compound & symmetry & system & method & remark & result \\
\hline
4H-SiC & No. 186 & Mo replacing C (Mo$_{C}$), 4H structure, orientationally averaged, 1×10²⁰ neutral defects per cm³, molybdenum relaxed away from the hexagonal carbon site, resembling an interstitial-vacancy complex & r²SCAN + T-matrix and Boltzmann transport & this method missed its lab check & lattice thermal conductivity at room temperature with defect scattering from the mass difference only 173 W/(m K); κ$_{L}$ (300 K, defect IFC perturbation only) 212 W/(m K) \\
wurtzite Al$_{0.83}$Sc$_{0.17}$N with charge-compensating vacancies on 2.08% of cation sites and 2.08% of N sites & - & cell relaxed to zero stress, single Al$_{39}$Sc$_{8}$N$_{47}$ SQS, lowest-energy polarization inversion path found with no imposed uniformity, 48 f.u. & DFT (PBEsol) & not checked against measurements & energy barrier for polarization reversal 63.2 meV per formula unit \\
dissociation of adsorbed N$_{2}$H$_{4}$ into adsorbed NH$_{2}$NH and H on Ni(111) & - & - & harmonic transition-state theory on r²SCAN+rVV10//rev-vdW-DF2 & the same calculation in rev-vdW-DF2 missed its lab check on barriers & lg(k$_{fwd}$/s⁻¹) at 200 °C 5.1; lg(k$_{fwd}$/s⁻¹) at 300 °C 6.6; lg(k$_{fwd}$/s⁻¹) at 400 °C 7.6; log10 of the reverse rate coefficient in s⁻¹ per surface site at 300 °C, for unit coverages of the reacting species 0.5; log₁₀ of the surface reaction probability per collision from the gas phase at 300 °C 0.0 \\
an isolated pair of neutral Ba and Bi atoms & - & lowest electronic state found, head-on collision, by centre-of-mass energy & scalar-relativistic MP2 & not checked against measurements; lacks spin-orbit coupling, which matters here & minimum approach distance at an energy of 1 eV 2.437 Å; minimum approach distance at an energy of 3 eV 2.276 Å; minimum approach distance at an energy of 10 eV 2.012 Å; minimum approach distance at an energy of 30 eV 1.710 Å; minimum approach distance at an energy of 100 eV 1.366 Å \\
gaseous Si(iBu)F2 & - & name: difluoro(isobutyl)silicon & ωB97M-V//ωB97X-D3(BJ) & - & silicon 3p content of the orbital containing the added electron in the relaxed negative ion 42 %; silicon 3s content of the orbital containing the added electron in the relaxed negative ion 26 %; carbon 2p content of the orbital containing the added electron in the relaxed negative ion 11 %; fluorine 2p content of the orbital containing the added electron in the relaxed negative ion 10 %; excess-electron MO fraction outside the free atoms' occupied AO shells (optimized anion) 6 %; RMS radius of the excess-electron orbital in the relaxed anion 1.9 Å \\
atomic Sc adsorbed on Al/Sc-terminated Al3Sc(111) precovered with 12.1 N per nm² & - & surface cell area 1.16 nm² & rev-vdW-DF2 & this method missed its lab check on clean surfaces; the surface itself rearranges; the layer rearranges into a higher form than its reference, and a lower one may exist; the layer has a lower arrangement that the search missed; may include a further rebuilding of the surface & formation energy, Sc(s) reference -2.08 eV; ΔE$_{ads}$ relative to the clean surface (positive = weaker adsorption) -2.51 eV \\
structurally amorphous Ti$_{5}$Si$_{3}$ & - & from a melt-quench simulation & DFT (PBEsol) & a learned potential made the glass & minimum Si–Si nearest-neighbour separation 2.30 Å; minimum Si–Ti pair distance r$_{min}$ 2.32 Å; minimum Ti–Ti nearest-neighbour separation 2.43 Å \\
amorphous oxide of Ga and Zn in the atomic ratio 1:5 & - & O atom (bonded to 3 Zn; 3.25 Å from the defect) at an O vacancy holding two H (charge 0; as two H on metals; the missing O was bonded to 4 Zn; nearest metals Zn at 1.7 Å, Zn at 1.8 Å, Zn at 2.8 Å, Zn at 2.9 Å and Zn at 3.7 Å) & LAK on r²SCAN geometries & such values missed their lab check; a learned potential made the glass & ¹⁷O quadrupole coupling constant (C_Q) 4.22 MHz \\
the aqueous cleavage of the Si-C bond of Si(CH3)2(OH)-CH3 (a cluster model of a low-k organosilicate) by acid hydrolysis with H3O⁺ & - & 3 further explicit waters, etchant at 1 mol/L, dissociative path & DLPNO-CCSD(T)/CBS//B3LYP-D4 plus ωB97M-V/SMD solvation & this method missed its lab check; probably too high, as the hydronium must stay beside the bond & relative Gibbs energy of the pre-reactive complex (25 °C, separated reactants as zero) 32.3 kJ mol⁻¹; Gibbs energy of the first transition state relative to the separated reactants (Si-C breaks and 2 H transfers, 25 °C) 169.7 kJ/mol; Gibbs energy of the first intermediate relative to the separated reactants (with the bond broken and nothing in its place, 25 °C) 121.6 kJ/mol; G$_{IM2}$ − ΣG(isolated reactants) at 25 °C (bond-cleaved intermediate with the vacated site unoccupied) 122.2 kJ mol⁻¹; relative Gibbs energy of the post-reaction complex (25 °C, separated reactants as zero) -60.4 kJ mol⁻¹ \\
amorphous HfF$_{4}$ (a-HfF$_{4}$) & - & reaction Hf* + F* + HCOOH(g) → Hf(HCOO)* + HF(g) at a top Hf atom (originally bonded to 6 F), 1.39 nm² surface cell & RPBE//r²SCAN+rVV10 & not checked against measurements; one site of one small amorphous model & energy of reaction for ligand uptake 0.22 eV \\
m-ZrO$_{2}$ & - & F replacing O (F$_{O}$), charge +1, at a 3-fold site of O, C1 symmetry, atom: the defect's F, with 3 Zr and 2 O as neighbours & DFT (r2SCAN) & - & on-site force constant along the stiffest axis (all other atoms fixed) 14.5 eV/Å²; on-site force constant along the intermediate principal axis (all other atoms fixed) 8.15 eV/Å²; on-site IFC (softest axis, other atoms fixed) 2.69 eV/Å² \\
Br atom transfer from adsorbed SiBr$_{3}$I to the Si-terminated C54-TiSi$_{2}$(111) surface, leaving SiBr$_{2}$I* & - & - & RPBE//rev-vdW-DF2 & - & transition-state energy relative to the gas-phase reactant 0.84 eV \\
InAs (F-43m) with Sc on 6.25% of the In sites (1.1×10²¹ cm⁻³) & - & periodic array of neutral dopants, at the undoped r2SCAN+rVV10 lattice, no spin-orbit coupling & LAK on r²SCAN geometries & not checked against measurements & no. of free carriers per dopant (host conduction or valence band) 0.00 \\
GaNb$_{4}$S$_{8}$ & No. 216 & relaxed using the r2SCAN functional & r²SCAN + spin-orbit coupling + Boltzmann transport with a constant mean free path & not checked against measurements & orbital MR (B ⊥ I, Bλ = 100 T nm, three-axis average) 0.81 %; orbital MR (B ⊥ I, Bλ = 1000 T nm, three-axis average) 28 %; three-axis-averaged longitudinal orbital magnetoresistance at Bλ = 100 T·nm 0.14 %; three-axis-averaged longitudinal orbital magnetoresistance at Bλ = 1000 T·nm 2.2 % \\
gas-phase reaction WF6 + Si(OOH)(OSiH3)3 → W(OOSi(OSiH3)3)F5 + HF & - & second reactant: a molecular model of a hydroperoxide; surface modeled: silica & PW6B95-D3(BJ)//ωB97X-D3(BJ) & not checked against measurements & enthalpy barrier at 298 K with respect to the free reactants on the singlet potential energy surface 70.1 kJ mol⁻¹ \\
gas-phase DI process e⁻ + RuF3(OH) → 2e⁻ + RuF3⁺ + OH & - & - & PBE0-D3(BJ)//ωB97X-D3(BJ) & not checked against measurements; a ground state's spin is unsure & thermochemical reaction threshold ΔE(0 K) 13.33 eV \\
Si-Si bond oxidation by H$_{2}$O$_{2}$ in water (silicon cluster model SiH(SiH$_{3}$)$_{2}$-SiH$_{3}$) & - & multistep oxidation in 1 M etchant with 3 extra explicit solvent waters & LC-ωPBE-D3(BJ)/SMD//B3LYP-D4 & this method missed its lab check; in ωB97M-V/SMD it lies below a neighboring minimum, so is no barrier from that side & free energy of TS1 with respect to the isolated reactants at 25 °C (Si–O formation with 2 H transfers) 101.6 kJ mol⁻¹ \\
the gas-phase dissociative ionization e⁻ + SbH2(iPr) → SbH(iPr)⁺ (rearranged) + H + 2 e⁻ & - & - & PBE0-D3(BJ)//ωB97X-D3(BJ) & not checked against measurements & thermochemical reaction threshold ΔE(0 K) 10.29 eV \\
amorphous TiO$_{2}$ surface with an OH density of 4.1 nm⁻² & - & reaction Ru(tmm)(CO)3 → Ru(tmm)(CO)2* + CO (Ru(tmm)(CO)3 = tricarbonyl(trimethylenemethane)ruthenium) at a full inhibitor layer of butanethiol (bound by BuSH + OH* → C4H9S* + H2O; 2.7 per nm²), 1.46 nm² supercell, gas pressure 10 Pa & transition-state theory on optB88-vdW//r²SCAN+rVV10 & not checked against measurements; one patch of a glass that a learned potential made; with estimated vibrations & log10[k(250 °C)/s⁻¹] for the adsorbed precursor state reacting -6.5 \\
clean Cu(111) & - & reaction ethanedithiol → C2H5S2* + H* (by S-H scission; ethanedithiol = 1,2-ethanedithiol), 0.88 nm² supercell & RPBE//r²SCAN+rVV10 & r2SCAN+rVV10 missed its lab check on barriers & surface reaction barrier starting from the adsorbed state 0.42 eV; apparent barrier (transition state vs. separated reactants) 0.71 eV \\
AlSb & No. 216 & zirconium replacing aluminum at the intrinsic stacking fault on the (111) plane, net charge +1 e & r²SCAN (VASP) & - & net atomic charge of Zr from Bader analysis, site nearest the fault plane 1.6 e; minimum Zr–Sb separation for the site nearest the fault plane 2.817 Å; off-center displacement of Zr at the site closest to the fault plane 0.07 Å; net atomic charge of Zr from Bader analysis, far from the fault 1.5 e; d$_{min}$(Zr–Sb) far from the fault 2.813 Å; Zr off-site displacement (far from the fault plane) 0.00 Å \\
a-InGaZnO (In:Ga:Zn = 1:4:1) & - & Ga atom (bonded to 4 O; 3.84 Å from the defect) at an O vacancy (charge 0; the missing O was bonded to 1 In and 2 Ga; nearest metals Ga at 1.6 Å, Ga at 1.7 Å, In at 2.0 Å, Ga at 3.0 Å and Ga at 3.3 Å) & HSE06 on r²SCAN geometries & such values missed their lab check; a learned potential made the glass; the sign means little, as η is near 1 & C_Q (e²qQ/h) of ⁷¹Ga 13.8 MHz \\
Au & No. 225 & pure shear stress on the (111) plane in the [11$\bar{2}$] direction & RPBE & so low a stress is rough, and there may be a later peak & shear force per unit deformed area at 1.4% shear strain 0.15 GPa; shear force per unit deformed area at 3.5% shear strain 0.33 GPa; shear force per unit deformed area at 7% shear strain 0.48 GPa; shear force per unit deformed area at 8.8% shear strain 0.51 GPa; shear force per unit deformed area at 10.5% shear strain 0.50 GPa; shear force per unit deformed area at 14% shear strain 0.45 GPa \\
monoclinic (P21/c) Hf0.5Zr0.5O2 with Dy on 6.25% of the cation sites and compensating vacancies on 1.56% of the O sites & - & stress-free, one quasi-random Hf15Zr15Dy2O63 cell & DFT (PBEsol) & - & mean strain-clamped static permittivity, electronic plus ionic 19.0; minimum principal value of the static relative permittivity tensor at fixed strain 16.1; intermediate principal value of the clamped static dielectric tensor 19.6; highest principal static relative permittivity at constant strain 21.4 \\